| crystal | symmetry | theory | lowest q = 0 optical phonon frequency ν_opt (minus sign if imaginary) [cm⁻¹] |
|---|---|---|---|
| orthorhombic NbFeNi | Pma2 | PBEsol | 54.67 |